Calculations on Si-on-C substitution near the SiO₂/4H-SiC interface in polar-face model 3 (in 4H-SiC, 0.7 Å from Si-face SiO₂/4H-SiC(0001) interface 1, site coordinated by 4 Si) with TASK (remark: one site in one model; shallow levels aren't counted) yield an energetically favored charge state across the whole 4H-SiC bandgap of 0.00 e.